First-principles data

r²SCAN predicts that TaMn₃ in Fm3̄m has a net magnetic moment of 0.30 μB per atom. HSE gives Al₂SiO₅ in Pnnm a net magnetic moment of 0.00 μB per atom. r²SCAN gives Sc₂GeTe₄ in C2/m a net magnetic moment of 0.00 μB per atom. r²SCAN gives SbO(PO4) in C2/c a net magnetic moment of 0.00 μB per atom. r²SCAN gives zinc silicon nitride in I4̄2d a net magnetic moment of 0.00 μB per atom. GGA-PBEsol gives Y₆Ga₂N in Fm3̄m a net magnetic moment of 0.00 μB per atom. r²SCAN predicts that rhombohedral barium titanate has a net magnetic moment of 0.00 μB per atom. r²SCAN+rVV10 gives Ag₂ZrTeO₆ in R3̄ a net magnetic moment of 0.00 μB per atom. r²SCAN gives CuCd₂InSe₄ in I4̄2m a net magnetic moment of 0.00 μB per atom. r²SCAN gives LiBe₄Al in F4̄3m a net magnetic moment of 0.00 μB per atom. r²SCAN+rVV10 gives RaF2 in Fm-3m a net magnetic moment of 0.00 μB per atom. r²SCAN predicts that MnHfF₆ in Fm3̄m (remark: the magnetic order is undecided) has a net magnetic moment of 0.62 μB per atom.